Computed values

## cobalt incorporated on the nickel sublattice at the Σ5 (310) symmetric tilt grain boundary about [001] in CsCl-type NiAl, solute concentration per unit boundary area: 1.29 nm⁻²
GGA-PBEsol results
remark: the solute's site lies off the boundary plane; the functionals differ on the solute's moment
local magnetic moment on the Co solute: 0.00 Bohr magnetons

## Co-doped (11-23)[1-100] symmetric tilt grain boundary in hcp Ru, dopant on Ru site, 1.21 dopant atoms/nm²
GGA-PBEsol results
remark: the functionals differ on the solute's moment
local magnetic moment on the Co solute: 0.76 Bohr magnetons

## Co on the Ru site at the Σ3 (112)[1-10] symmetric tilt grain boundary of CsCl-type RuAl, solute concentration per unit boundary area: 4.59 nm⁻²
DFT-LDA results
remark: the solute changed the boundary's structure
local magnetic moment on the Co solute: 0.89 Bohr magnetons

## Co segregated to the Σ11 (113)[1-10] symmetric tilt GB in face-centred cubic Rh, dopant on Rh site, 1.19 dopant atoms/nm²
GGA-PBEsol results
local magnetic moment on the Co solute: 1.72 Bohr magnetons